formula	symmetry	system	experimental value	method	result
zinc-blende AlP	F-43m	-1.5% uniaxial strain along [001]	unstrained AlP (cubic, F-43m): density = 2.4 g/cm³ (300 K)	DFT-PBEsol	volumetric mass density 2.366 g/cm³; nearest-neighbor distance averaged over all atoms 2.364 Å; minimum distance from P to its nearest neighbors 2.364 Å; largest P–ligand distance in the first coordination shell 2.364 Å; average lateral strain 0.520 %
ZrSnS4	-	sheet, -0.5% biaxial strain in its plane	-	DFT (LDA)	EA 6.6 eV